RPBE//rev-vdW-DF2 gives Rh(EtCp)(chd) adsorbed on Rh(211) (chd: 1,3-cyclohexadiene) (remark: the same calculation in rev-vdW-DF2 missed its lab check) an Ead (negative = bound) of -0.45 eV and an energy of formation from Rh(s), CH₄(g) and H₂(g) of 15.01 eV.
ωB97M-V/SMD//B3LYP-D4 with 12 explicit outer waters predicts that aqueous complex formation ([Sn(H₂O)₅]^2+ + C₂H₈N₂ = [Sn(C₂H₈N₂)(H₂O)₂]^2+ + 3 H₂O) (ligand, in any protonation state: ethylenediamine) (remark: this method missed its lab check; the method's mean absolute error on like measurements is 1.8 log units; a structure keeps a stray imaginary mode) has a log10 K_assoc at T = 25 °C of 6.5 and a ΔG°_rxn(25 °C) of -37.1 kJ mol⁻¹.
detailed balance with unit sticking on r2SCAN+rVV10//rev-vdW-DF2 predicts that MoOBr₂ adsorbed on the Si-terminated (101̄1) surface of hexagonal MoSi₂ (remark: the same calculation in rev-vdW-DF2 missed its lab check on binding energies) has a lg(k_des/s⁻¹) at T = 200 °C of -27.7, a lg(k_des/s⁻¹) at T = 300 °C of -19.6 and a lg(k_des/s⁻¹) at T = 400 °C of -13.9.
HSE06-D3(BJ)//r2SCAN+rVV10 gives the reaction O-H* + Zr(NMe2)4 → O-Zr(NMe2)3* + HNMe2 (Zr(NMe2)4 = tetrakis(dimethylamido)zirconium) on hydroxylated m-ZrO₂(1̄11) with 4.5 × 10¹⁴ bridging OH/cm² (slab cell with a surface area of 1.33 nm²) (remark: r2SCAN+rVV10 missed its lab check on barriers; a lower path may exist) an energy of the transition state with respect to the separated reactants of -2.80 eV.